Relaxed structures from a DFT study of the reaction Ge2H6(g) + H* → GeH3* + GeH4(g) (exchange with a surface group; the molecule's Ge atom gives one of its own H atoms to the leaving group, and takes the surface's) at a surface Sn atom next to Ge on H-covered Ge(001)-2×1

They can include metastable forms and reference structures, such as a clean host or a free molecule. Learned potentials proposed many of the starting structures, and made any amorphous part.

A slab (Ge113H54Sn), relaxed in r2SCAN+rVV10 with the first 64 atoms held:
168
Lattice="16.001 0 0 0 16.001 0 0 0 27.5" pbc="T T F"
H 2 0.829 6
H 6 0.829 6
H 10.001 0.829 6
H 14.001 0.829 6
H 2 3.171 6
H 6 3.171 6
H 10.001 3.171 6
H 14.001 3.171 6
H 2 4.829 6
H 6 4.829 6
H 10.001 4.829 6
H 14.001 4.829 6
H 2 7.171 6
H 6 7.171 6
H 10.001 7.171 6
H 14.001 7.171 6
H 2 8.83 6
H 6 8.83 6
H 10.001 8.83 6
H 14.001 8.83 6
H 2 11.172 6
H 6 11.172 6
H 10.001 11.172 6
H 14.001 11.172 6
H 2 12.83 6
H 6 12.83 6
H 10.001 12.83 6
H 14.001 12.83 6
H 2 15.172 6
H 6 15.172 6
H 10.001 15.172 6
H 14.001 15.172 6
Ge 2 2 7
Ge 6 2 7
Ge 10.001 2 7
Ge 14.001 2 7
Ge 2 6 7
Ge 6 6 7
Ge 10.001 6 7
Ge 14.001 6 7
Ge 2 10.001 7
Ge 6 10.001 7
Ge 10.001 10.001 7
Ge 14.001 10.001 7
Ge 2 14.001 7
Ge 6 14.001 7
Ge 10.001 14.001 7
Ge 14.001 14.001 7
Ge 0 2 8.414
Ge 4 2 8.414
Ge 8.001 2 8.414
Ge 12.001 2 8.414
Ge 0 6 8.414
Ge 4 6 8.414
Ge 8.001 6 8.414
Ge 12.001 6 8.414
Ge 0 10.001 8.414
Ge 4 10.001 8.414
Ge 8.001 10.001 8.414
Ge 12.001 10.001 8.414
Ge 0 14.001 8.414
Ge 4 14.001 8.414
Ge 8.001 14.001 8.414
Ge 12.001 14.001 8.414
Ge 4.032 0 9.822
Ge 7.969 0 9.822
Ge 12.035 0 9.819
Ge 15.971 0 9.821
Ge 4.031 3.999 9.82
Ge 7.972 4.002 9.826
Ge 12.028 4 9.821
Ge 15.972 3.998 9.817
Ge 4.034 8 9.827
Ge 7.968 8.001 9.827
Ge 12.025 8 9.828
Ge 15.969 8.001 9.822
Ge 4.031 12.002 9.82
Ge 7.972 12 9.826
Ge 12.029 12.001 9.821
Ge 15.973 12.003 9.817
Ge 2.001 0 11.149
Ge 10.004 0 11.142
Ge 2 3.998 11.146
Ge 2 12.003 11.146
Ge 10.002 4.009 11.159
Ge 1.999 8.001 11.151
Ge 9.993 8.001 11.165
Ge 10.002 11.993 11.159
Ge 5.999 0 11.32
Ge 14.003 0 11.316
Ge 5.997 3.997 11.319
Ge 14.003 3.992 11.305
Ge 6.003 8.001 11.332
Ge 13.999 8 11.318
Ge 5.997 12.004 11.319
Ge 14.004 12.009 11.305
Ge 2.001 2 12.513
Ge 10.004 1.998 12.508
Ge 1.998 5.997 12.51
Ge 9.994 6.005 12.54
Ge 1.998 10.005 12.51
Ge 9.994 9.996 12.539
Ge 2.001 14.001 12.512
Ge 10.004 14.004 12.508
Ge 5.999 1.998 12.784
Ge 14.003 1.999 12.777
Ge 5.989 5.991 12.788
Ge 14.003 5.984 12.761
Ge 5.989 10.01 12.788
Ge 14.004 10.016 12.761
Ge 6 14.003 12.784
Ge 14.003 14.002 12.776
Ge 0.117 1.999 14.069
Ge 3.881 2 14.075
Ge 8.122 1.98 14.066
Ge 11.887 1.997 14.066
Ge 8.094 5.934 14.09
Ge 0.107 5.99 14.057
Ge 3.873 5.995 14.079
Ge 11.906 5.99 14.067
Ge 0.108 10.011 14.057
Ge 3.873 10.005 14.08
Ge 11.907 10.011 14.067
Ge 8.095 10.068 14.089
Ge 0.117 14.002 14.069
Ge 3.881 14 14.075
Ge 8.123 14.022 14.066
Ge 11.887 14.003 14.066
Ge 0.75 0 15.331
Ge 3.245 0 15.334
Ge 8.761 0 15.333
Ge 11.255 0 15.331
Ge 0.745 3.999 15.332
Ge 3.24 3.997 15.341
Ge 8.759 3.954 15.338
Ge 11.256 3.993 15.333
Ge 0.714 8 15.306
Ge 3.201 8 15.312
Ge 0.745 12.002 15.331
Ge 3.239 12.004 15.34
Ge 8.76 12.047 15.338
Ge 11.256 12.007 15.333
Ge 11.436 8 15.368
Sn 8.784 8.001 15.531
H 12.116 8 16.747
H 5.959 9.74 16.733
H 0.21 -0.001 16.772
H 3.779 -0.001 16.777
H 8.22 0 16.773
H 11.795 0 16.772
H 0.202 4.002 16.771
H 3.774 3.998 16.783
H 8.224 3.961 16.781
H 11.793 3.988 16.774
H 5.952 6.266 16.827
H 0.189 8 16.752
H 3.67 7.999 16.776
H 0.202 11.998 16.771
H 3.773 12.007 16.783
H 8.223 12.039 16.78
H 11.793 12.014 16.774
H 8.272 8.002 17.174
Ge 5.818 6.836 18.239
Ge 5.823 9.248 18.175
H 4.518 9.803 18.739
H 4.513 6.318 18.837
H 6.988 9.814 18.98
H 6.983 6.313 19.075

A slab (Ge113H54Sn), relaxed in r2SCAN+rVV10 with the first 64 atoms held:
168
Lattice="16.001 0 0 0 16.001 0 0 0 27.5" pbc="T T F"
H 2 0.829 6
H 6 0.829 6
H 10.001 0.829 6
H 14.001 0.829 6
H 2 3.171 6
H 6 3.171 6
H 10.001 3.171 6
H 14.001 3.171 6
H 2 4.829 6
H 6 4.829 6
H 10.001 4.829 6
H 14.001 4.829 6
H 2 7.171 6
H 6 7.171 6
H 10.001 7.171 6
H 14.001 7.171 6
H 2 8.83 6
H 6 8.83 6
H 10.001 8.83 6
H 14.001 8.83 6
H 2 11.172 6
H 6 11.172 6
H 10.001 11.172 6
H 14.001 11.172 6
H 2 12.83 6
H 6 12.83 6
H 10.001 12.83 6
H 14.001 12.83 6
H 2 15.172 6
H 6 15.172 6
H 10.001 15.172 6
H 14.001 15.172 6
Ge 2 2 7
Ge 6 2 7
Ge 10.001 2 7
Ge 14.001 2 7
Ge 2 6 7
Ge 6 6 7
Ge 10.001 6 7
Ge 14.001 6 7
Ge 2 10.001 7
Ge 6 10.001 7
Ge 10.001 10.001 7
Ge 14.001 10.001 7
Ge 2 14.001 7
Ge 6 14.001 7
Ge 10.001 14.001 7
Ge 14.001 14.001 7
Ge 0 2 8.414
Ge 4 2 8.414
Ge 8.001 2 8.414
Ge 12.001 2 8.414
Ge 0 6 8.414
Ge 4 6 8.414
Ge 8.001 6 8.414
Ge 12.001 6 8.414
Ge 0 10.001 8.414
Ge 4 10.001 8.414
Ge 8.001 10.001 8.414
Ge 12.001 10.001 8.414
Ge 0 14.001 8.414
Ge 4 14.001 8.414
Ge 8.001 14.001 8.414
Ge 12.001 14.001 8.414
Ge 4.03 -0.001 9.819
Ge 7.969 0 9.82
Ge 12.039 -0.001 9.816
Ge 15.972 0 9.821
Ge 4.029 3.999 9.82
Ge 7.973 4.002 9.826
Ge 12.029 4.003 9.825
Ge 15.97 4 9.821
Ge 4.033 7.999 9.826
Ge 7.968 8 9.826
Ge 12.025 7.999 9.83
Ge 15.967 8 9.824
Ge 4.027 12.003 9.817
Ge 7.973 12 9.824
Ge 12.033 12.001 9.821
Ge 15.971 12.002 9.82
Ge 2.001 0 11.149
Ge 1.999 4 11.15
Ge 2 12.001 11.149
Ge 10.008 15.998 11.134
Ge 10.002 4.014 11.164
Ge 1.999 8 11.15
Ge 9.992 7.996 11.167
Ge 10.007 11.994 11.154
Ge 5.996 -0.001 11.314
Ge 14.004 -0.001 11.316
Ge 5.996 3.997 11.314
Ge 14.002 3.999 11.317
Ge 6.003 7.998 11.33
Ge 13.998 7.999 11.324
Ge 5.994 12.009 11.308
Ge 14.004 12.003 11.314
Ge 2.002 2 12.513
Ge 10.012 1.993 12.496
Ge 1.998 6 12.514
Ge 1.998 10.001 12.512
Ge 10.001 9.998 12.53
Ge 2.001 14.001 12.512
Ge 10.005 14.004 12.504
Ge 9.987 6.007 12.556
Ge 5.996 1.996 12.774
Ge 14.004 1.998 12.777
Ge 5.989 5.986 12.787
Ge 13.999 5.994 12.783
Ge 5.985 10.017 12.768
Ge 14.004 10.008 12.777
Ge 5.998 14.004 12.778
Ge 14.003 14.001 12.779
Ge 8.123 1.969 14.038
Ge 0.118 1.998 14.069
Ge 3.883 1.999 14.074
Ge 11.888 1.994 14.064
Ge 8.083 5.932 14.109
Ge 0.115 5.999 14.072
Ge 3.876 5.996 14.079
Ge 11.893 5.998 14.093
Ge 0.117 10.002 14.071
Ge 3.879 10.003 14.072
Ge 11.898 10.004 14.08
Ge 8.091 10.078 14.054
Ge 0.118 14.001 14.071
Ge 3.883 14.001 14.072
Ge 8.121 14.024 14.058
Ge 11.885 14.003 14.066
Ge 0.752 0 15.332
Ge 3.247 -0.001 15.333
Ge 8.758 0.002 15.324
Ge 11.251 -0.001 15.33
Ge 8.757 3.928 15.322
Ge 0.746 3.998 15.331
Ge 3.24 3.997 15.337
Ge 11.252 3.984 15.337
Ge 0.751 8.001 15.331
Ge 3.248 8.001 15.334
Ge 0.751 12.002 15.333
Ge 3.246 12.002 15.334
Ge 8.752 12.046 15.322
Ge 11.248 12.009 15.332
Ge 11.39 8.007 15.398
Sn 8.726 8.03 15.534
H 6.242 5.889 16.737
H 0.214 -0.001 16.773
H 3.783 -0.001 16.776
H 8.209 0.012 16.761
H 11.787 0.001 16.772
H 8.214 3.853 16.759
H 0.209 3.995 16.773
H 3.766 3.996 16.782
H 11.776 3.967 16.783
H 0.214 8.002 16.773
H 3.784 8.004 16.776
H 12.066 8.012 16.78
H 0.213 12.002 16.774
H 3.783 12.001 16.776
H 8.208 12.032 16.76
H 11.776 12.018 16.777
H 8.093 8.144 17.131
H 9.62 5.863 17.873
Ge 6.347 5.686 18.248
H 5.801 4.3 18.579
H 5.466 6.731 18.927
Ge 8.62 5.878 19.028
H 8.816 7.177 19.801
H 8.947 4.706 19.95

A slab (Ge113H54Sn), relaxed in r2SCAN+rVV10 with the first 64 atoms held:
168
Lattice="16.001 0 0 0 16.001 0 0 0 27.5" pbc="T T F"
H 2 0.829 6
H 6 0.829 6
H 10.001 0.829 6
H 14.001 0.829 6
H 2 3.171 6
H 6 3.171 6
H 10.001 3.171 6
H 14.001 3.171 6
H 2 4.829 6
H 6 4.829 6
H 10.001 4.829 6
H 14.001 4.829 6
H 2 7.171 6
H 6 7.171 6
H 10.001 7.171 6
H 14.001 7.171 6
H 2 8.83 6
H 6 8.83 6
H 10.001 8.83 6
H 14.001 8.83 6
H 2 11.172 6
H 6 11.172 6
H 10.001 11.172 6
H 14.001 11.172 6
H 2 12.83 6
H 6 12.83 6
H 10.001 12.83 6
H 14.001 12.83 6
H 2 15.172 6
H 6 15.172 6
H 10.001 15.172 6
H 14.001 15.172 6
Ge 2 2 7
Ge 6 2 7
Ge 10.001 2 7
Ge 14.001 2 7
Ge 2 6 7
Ge 6 6 7
Ge 10.001 6 7
Ge 14.001 6 7
Ge 2 10.001 7
Ge 6 10.001 7
Ge 10.001 10.001 7
Ge 14.001 10.001 7
Ge 2 14.001 7
Ge 6 14.001 7
Ge 10.001 14.001 7
Ge 14.001 14.001 7
Ge 0 2 8.414
Ge 4 2 8.414
Ge 8.001 2 8.414
Ge 12.001 2 8.414
Ge 0 6 8.414
Ge 4 6 8.414
Ge 8.001 6 8.414
Ge 12.001 6 8.414
Ge 0 10.001 8.414
Ge 4 10.001 8.414
Ge 8.001 10.001 8.414
Ge 12.001 10.001 8.414
Ge 0 14.001 8.414
Ge 4 14.001 8.414
Ge 8.001 14.001 8.414
Ge 12.001 14.001 8.414
Ge 4.032 0 9.821
Ge 7.969 0 9.821
Ge 12.035 0 9.819
Ge 15.971 0 9.821
Ge 4.029 3.998 9.819
Ge 7.973 4.002 9.825
Ge 12.031 4.001 9.823
Ge 15.971 3.999 9.82
Ge 4.033 8 9.825
Ge 7.969 8 9.825
Ge 12.026 8 9.829
Ge 15.967 8 9.823
Ge 4.028 12.003 9.819
Ge 7.973 12 9.824
Ge 12.031 12 9.823
Ge 15.971 12.002 9.82
Ge 2.001 0 11.149
Ge 10.004 0 11.141
Ge 2 3.999 11.148
Ge 1.999 8 11.149
Ge 1.999 12.001 11.148
Ge 10.003 4.009 11.159
Ge 9.994 8 11.165
Ge 10.003 11.993 11.157
Ge 5.999 0 11.318
Ge 14.003 0 11.318
Ge 5.996 3.993 11.312
Ge 14.004 3.997 11.314
Ge 6.004 8 11.328
Ge 13.999 8 11.323
Ge 5.996 12.008 11.311
Ge 14.004 12.004 11.314
Ge 2.001 2 12.512
Ge 10.004 1.997 12.506
Ge 1.997 5.999 12.511
Ge 9.996 6.004 12.54
Ge 1.997 10.001 12.511
Ge 9.994 9.997 12.536
Ge 2.001 14.001 12.512
Ge 10.004 14.003 12.507
Ge 6 1.998 12.781
Ge 14.004 1.999 12.778
Ge 5.99 5.985 12.776
Ge 14.003 5.992 12.778
Ge 5.988 10.016 12.774
Ge 14.004 10.009 12.776
Ge 6 14.003 12.781
Ge 14.003 14.001 12.779
Ge 0.118 2 14.071
Ge 3.883 1.999 14.072
Ge 8.123 1.98 14.064
Ge 11.886 1.997 14.065
Ge 8.091 5.929 14.078
Ge 0.117 5.998 14.071
Ge 3.878 5.997 14.071
Ge 11.897 5.995 14.082
Ge 0.116 10.003 14.071
Ge 3.878 10.004 14.071
Ge 11.896 10.007 14.076
Ge 8.089 10.072 14.074
Ge 0.118 14.001 14.071
Ge 3.883 14.001 14.073
Ge 8.122 14.022 14.065
Ge 11.886 14.002 14.067
Ge 0.752 0 15.332
Ge 3.247 0 15.333
Ge 8.76 0 15.331
Ge 11.254 0 15.331
Ge 0.75 3.999 15.333
Ge 3.245 3.998 15.334
Ge 8.757 3.954 15.336
Ge 11.254 3.989 15.338
Ge 0.751 8 15.329
Ge 3.248 8 15.329
Ge 0.751 12.002 15.333
Ge 3.245 12.002 15.334
Ge 8.756 12.045 15.334
Ge 11.252 12.008 15.337
Ge 11.391 8.004 15.381
Sn 8.725 8.003 15.532
H 0.215 -0.001 16.774
H 3.783 0 16.775
H 8.218 0.001 16.771
H 11.793 0.001 16.772
H 0.213 3.998 16.775
H 3.782 4.001 16.776
H 8.215 3.959 16.776
H 11.794 3.971 16.778
H 0.216 8 16.772
H 3.785 8.001 16.771
H 12.091 8.011 16.75
H 0.213 12.002 16.774
H 3.782 12.001 16.776
H 8.215 12.034 16.775
H 11.789 12.018 16.778
H 8.084 8.006 17.129
H 10.097 6.043 17.917
H 10.337 9.766 18.156
H 12.211 6.533 19.101
Ge 10.694 6.662 19.179
Ge 10.047 8.963 19.422
H 8.559 9.068 19.729
H 10.2 5.863 20.382
H 10.827 9.588 20.575

A slab (Ge112H50Sn), relaxed in r2SCAN+rVV10 with the first 64 atoms held:
163
Lattice="16.001 0 0 0 16.001 0 0 0 27.5" pbc="T T F"
H 2 0.829 6
H 6 0.829 6
H 10.001 0.829 6
H 14.001 0.829 6
H 2 3.171 6
H 6 3.171 6
H 10.001 3.171 6
H 14.001 3.171 6
H 2 4.829 6
H 6 4.829 6
H 10.001 4.829 6
H 14.001 4.829 6
H 2 7.171 6
H 6 7.171 6
H 10.001 7.171 6
H 14.001 7.171 6
H 2 8.83 6
H 6 8.83 6
H 10.001 8.83 6
H 14.001 8.83 6
H 2 11.172 6
H 6 11.172 6
H 10.001 11.172 6
H 14.001 11.172 6
H 2 12.83 6
H 6 12.83 6
H 10.001 12.83 6
H 14.001 12.83 6
H 2 15.172 6
H 6 15.172 6
H 10.001 15.172 6
H 14.001 15.172 6
Ge 2 2 7
Ge 6 2 7
Ge 10.001 2 7
Ge 14.001 2 7
Ge 2 6 7
Ge 6 6 7
Ge 10.001 6 7
Ge 14.001 6 7
Ge 2 10.001 7
Ge 6 10.001 7
Ge 10.001 10.001 7
Ge 14.001 10.001 7
Ge 2 14.001 7
Ge 6 14.001 7
Ge 10.001 14.001 7
Ge 14.001 14.001 7
Ge 0 2 8.414
Ge 4 2 8.414
Ge 8.001 2 8.414
Ge 12.001 2 8.414
Ge 0 6 8.414
Ge 4 6 8.414
Ge 8.001 6 8.414
Ge 12.001 6 8.414
Ge 0 10.001 8.414
Ge 4 10.001 8.414
Ge 8.001 10.001 8.414
Ge 12.001 10.001 8.414
Ge 0 14.001 8.414
Ge 4 14.001 8.414
Ge 8.001 14.001 8.414
Ge 12.001 14.001 8.414
Ge 4.031 0 9.821
Ge 7.969 0 9.821
Ge 12.036 0 9.819
Ge 15.971 0 9.822
Ge 4.028 3.998 9.818
Ge 7.974 4.002 9.825
Ge 12.031 4.001 9.823
Ge 15.971 3.999 9.82
Ge 4.032 8 9.825
Ge 7.968 8.001 9.825
Ge 12.027 8 9.829
Ge 15.967 8.001 9.823
Ge 4.028 12.003 9.818
Ge 7.974 12 9.825
Ge 12.03 12 9.823
Ge 15.971 12.002 9.82
Ge 2.001 0 11.149
Ge 10.005 0 11.14
Ge 2 4 11.148
Ge 1.999 8 11.149
Ge 2 12.001 11.148
Ge 10.004 4.01 11.16
Ge 9.994 8.001 11.162
Ge 10.004 11.991 11.161
Ge 5.998 0 11.317
Ge 14.003 0 11.319
Ge 5.995 3.992 11.309
Ge 14.004 3.997 11.314
Ge 6.002 8.001 11.326
Ge 13.999 8 11.324
Ge 5.995 12.009 11.31
Ge 14.004 12.005 11.314
Ge 2.001 2 12.511
Ge 10.005 1.997 12.507
Ge 1.998 6 12.511
Ge 9.998 6.009 12.54
Ge 1.998 10.001 12.511
Ge 9.997 9.991 12.541
Ge 2.001 14.001 12.512
Ge 10.005 14.004 12.506
Ge 5.999 1.997 12.779
Ge 14.003 2 12.78
Ge 5.985 5.985 12.772
Ge 14.005 5.991 12.777
Ge 5.985 10.016 12.772
Ge 14.005 10.01 12.776
Ge 5.999 14.004 12.78
Ge 14.003 14.001 12.78
Ge 0.119 2 14.071
Ge 3.883 1.999 14.071
Ge 8.121 1.978 14.061
Ge 11.885 1.998 14.068
Ge 8.085 5.926 14.07
Ge 0.117 5.998 14.07
Ge 3.878 5.998 14.072
Ge 11.901 5.997 14.084
Ge 0.117 10.003 14.069
Ge 3.878 10.003 14.072
Ge 11.901 10.004 14.084
Ge 8.084 10.076 14.071
Ge 0.119 14.001 14.071
Ge 3.883 14.001 14.072
Ge 8.121 14.025 14.061
Ge 11.885 14.003 14.068
Ge 0.753 0 15.332
Ge 3.248 0 15.333
Ge 8.758 0.001 15.332
Ge 11.252 0 15.333
Ge 0.751 3.999 15.333
Ge 3.246 3.998 15.333
Ge 8.752 3.955 15.328
Ge 11.249 3.993 15.335
Ge 0.75 8.001 15.328
Ge 3.246 8.001 15.331
Ge 0.751 12.002 15.332
Ge 3.247 12.002 15.334
Ge 8.752 12.047 15.328
Ge 11.248 12.009 15.336
Ge 11.406 8.001 15.394
Sn 8.726 8 15.543
H 0.216 0 16.774
H 3.784 0.001 16.775
H 8.214 0 16.77
H 11.79 0 16.774
H 0.215 3.999 16.774
H 3.784 4 16.775
H 8.211 3.965 16.768
H 11.777 3.984 16.78
H 0.214 8.001 16.77
H 3.779 8.002 16.774
H 12.079 8 16.777
H 0.214 12.001 16.774
H 3.783 12.001 16.776
H 8.21 12.037 16.768
H 11.777 12.018 16.781
H 6.683 7.993 16.962
H 8.603 6.825 17.646
H 8.597 9.171 17.644
Ge 7.68 7.996 18.192

A slab (Ge112H50Sn), relaxed in r2SCAN+rVV10 with the first 64 atoms held:
163
Lattice="16.001 0 0 0 16.001 0 0 0 27.5" pbc="T T F"
H 2 0.829 6
H 6 0.829 6
H 10.001 0.829 6
H 14.001 0.829 6
H 2 3.171 6
H 6 3.171 6
H 10.001 3.171 6
H 14.001 3.171 6
H 2 4.829 6
H 6 4.829 6
H 10.001 4.829 6
H 14.001 4.829 6
H 2 7.171 6
H 6 7.171 6
H 10.001 7.171 6
H 14.001 7.171 6
H 2 8.83 6
H 6 8.83 6
H 10.001 8.83 6
H 14.001 8.83 6
H 2 11.172 6
H 6 11.172 6
H 10.001 11.172 6
H 14.001 11.172 6
H 2 12.83 6
H 6 12.83 6
H 10.001 12.83 6
H 14.001 12.83 6
H 2 15.172 6
H 6 15.172 6
H 10.001 15.172 6
H 14.001 15.172 6
Ge 2 2 7
Ge 6 2 7
Ge 10.001 2 7
Ge 14.001 2 7
Ge 2 6 7
Ge 6 6 7
Ge 10.001 6 7
Ge 14.001 6 7
Ge 2 10.001 7
Ge 6 10.001 7
Ge 10.001 10.001 7
Ge 14.001 10.001 7
Ge 2 14.001 7
Ge 6 14.001 7
Ge 10.001 14.001 7
Ge 14.001 14.001 7
Ge 0 2 8.414
Ge 4 2 8.414
Ge 8.001 2 8.414
Ge 12.001 2 8.414
Ge 0 6 8.414
Ge 4 6 8.414
Ge 8.001 6 8.414
Ge 12.001 6 8.414
Ge 0 10.001 8.414
Ge 4 10.001 8.414
Ge 8.001 10.001 8.414
Ge 12.001 10.001 8.414
Ge 0 14.001 8.414
Ge 4 14.001 8.414
Ge 8.001 14.001 8.414
Ge 12.001 14.001 8.414
Ge 4.031 0 9.821
Ge 7.969 0 9.821
Ge 12.035 0 9.819
Ge 15.971 0 9.822
Ge 4.029 3.998 9.819
Ge 7.973 4.002 9.825
Ge 12.03 4.001 9.823
Ge 15.971 3.999 9.82
Ge 4.033 8 9.825
Ge 7.969 8.001 9.825
Ge 12.027 8 9.828
Ge 15.967 8.001 9.823
Ge 4.029 12.003 9.819
Ge 7.973 12 9.825
Ge 12.031 12 9.823
Ge 15.971 12.002 9.82
Ge 2.001 0 11.149
Ge 10.004 0 11.142
Ge 2 3.999 11.148
Ge 1.999 8.001 11.149
Ge 2 12.001 11.149
Ge 10.003 4.009 11.16
Ge 9.995 8 11.161
Ge 10.004 11.993 11.159
Ge 5.998 0 11.317
Ge 14.002 0 11.319
Ge 5.996 3.994 11.312
Ge 14.003 3.997 11.315
Ge 6.002 8 11.326
Ge 13.999 8 11.323
Ge 5.996 12.007 11.312
Ge 14.003 12.003 11.315
Ge 2.001 2 12.512
Ge 10.004 1.997 12.507
Ge 1.997 5.999 12.511
Ge 9.995 6.008 12.538
Ge 1.999 10.001 12.513
Ge 9.997 9.994 12.536
Ge 2.001 14.001 12.512
Ge 10.003 14.004 12.508
Ge 5.999 1.997 12.78
Ge 14.002 1.999 12.78
Ge 5.989 5.987 12.775
Ge 14.002 5.993 12.778
Ge 5.989 10.013 12.775
Ge 14.003 10.008 12.778
Ge 5.999 14.003 12.78
Ge 14.002 14.001 12.78
Ge 0.118 2 14.071
Ge 3.883 1.999 14.072
Ge 8.12 1.98 14.062
Ge 11.885 1.997 14.069
Ge 8.091 5.942 14.075
Ge 0.116 5.998 14.07
Ge 3.878 5.997 14.071
Ge 11.895 5.997 14.082
Ge 0.116 10.003 14.071
Ge 3.879 10.003 14.073
Ge 11.895 10.003 14.082
Ge 8.093 10.06 14.071
Ge 0.118 14.001 14.071
Ge 3.883 14.001 14.073
Ge 8.12 14.022 14.063
Ge 11.884 14.003 14.069
Ge 0.752 0 15.333
Ge 3.247 0 15.333
Ge 8.757 0.001 15.332
Ge 11.251 0 15.333
Ge 0.751 3.999 15.333
Ge 3.246 3.998 15.334
Ge 8.751 3.96 15.327
Ge 11.247 3.993 15.334
Ge 0.749 8 15.328
Ge 3.245 7.999 15.33
Ge 0.751 12.001 15.333
Ge 3.246 12.002 15.335
Ge 8.75 12.04 15.326
Ge 11.247 12.008 15.335
Ge 11.387 8 15.391
Sn 8.718 8.003 15.562
H 0.215 -0.001 16.774
H 3.783 0 16.776
H 8.214 0.001 16.771
H 11.788 0 16.775
H 0.214 3.999 16.775
H 3.783 4.002 16.776
H 8.213 3.964 16.769
H 11.777 3.985 16.779
H 0.215 7.999 16.771
H 3.773 7.998 16.775
H 12.073 8.001 16.769
H 0.213 12.001 16.775
H 3.783 12.001 16.777
H 8.21 12.028 16.767
H 11.776 12.017 16.779
H 6.225 8.4 17.874
Ge 7.702 8.024 17.96
H 7.818 6.645 18.602
H 8.417 9.04 18.845
